Computed values

hexagonal WTa3N4 in P-6m2, #187 was studied in AM05, where its density of states within about 0.4 eV of the Fermi level equals 0.277 states/eV per atom.

Within DFT-PBE, the (11-20) facet of trigonal ordered Mg0.5Cd0.5S in P3m1, #156 (d_slab = 4.1 Å) is found to have an electron affinity of 3.5 eV.

Within PET-OMAD-S (machine-learned potential), tetragonal Pb3S2Se in I4/mmm, #139 is found to have a lowest optical phonon at the zone centre (negative if imaginary) of 25.31 cm⁻¹.

Within DFT (LDA), the (11-20) surface of InAlBi2 in R-3m (6.4 Å film) is found to have a density of states within about 0.2 eV of the Fermi level of 0.768 states/eV per atom.

Within DFT-PBEsol, the (100) facet of orthorhombic AuCoSi2 in Pmn2_1, #31 (d_slab = 3.5 Å) is found to have a work function of 4.8 eV.

Within DFT-PBEsol, a neutral carbon-site vacancy in trigonal Zr3CN2 in P-3m1, #164 (calculated in a cell of 24 atoms) is found to have a mean outward shift of the defect site's first shell of neighbours of 0.064 Å and a largest shift of a host atom of 0.065 Å.

t-zirconium dioxide was studied in PBE+rVV10L, where its theoretical band gap equals 4.1 eV. Experimentally, it has a band gap of 5.8 eV (tetragonal).

Within PET-OMAD-S (machine-learned potential), zirconium on the tantalum site in WC-type tantalum nitride (1 in every 18 substituted) is found to have a substitution energy of -0.6 eV.

HfTiN2 in P4/nmm was studied in DFT-PBE, where its lowest optical phonon at the zone centre (negative if imaginary) equals 114.8 cm⁻¹.

tetragonal tin disulfide (SnS2) in I4_1/amd, #141 was studied in DFT-PBEsol, where its theoretical widest gap near the Fermi level equals 1.066 eV and its theoretical gap between filled and empty levels equals 1.066 eV. Measurements on SnS2 (CdI2 type, berndtite, P-3m1) find a band gap of 2.2 eV.

Within hybrid DFT (HSE06), Ga substituting for Mn in rutile MnF2 in P42/mnm (1 in 8) is found to have a theoretical gap between filled and empty levels of 0.989 eV, a net spin moment of the cell of 4.001 μB and a largest spin moment on one atom of 4.635 μB.

The (001) surface of HfTiO4 in P21 (5.1 Å film) was studied in DFT-PBEsol, where its ionization potential equals 4.7 eV.

A 2D sheet of rhombohedral Bi3Se4 in R-3m, #166 (number of layers: 2) was studied in PBE+D3(BJ), where its work function equals 4.6 eV.

rhombohedral Zr3HfY4O14 in R-3m, #166 was studied in DFT-PBE (remark: doubtful), where its formation energy equals -3.5 eV per atom.

orthorhombic Ni2CoSi6 in Immm, #71 was studied in r²SCAN+rVV10, where its volume equals 13 Å³ per atom.

Within DFT (r2SCAN), triclinic InScGeSiO7 in P1, #1 (remark: doubtful: it includes the strain energy of another functional's geometry) is found to have an energy of mixing from Sc2GeSiO7 and In2GeSiO7 in the Cm structure of 2.125 meV/atom.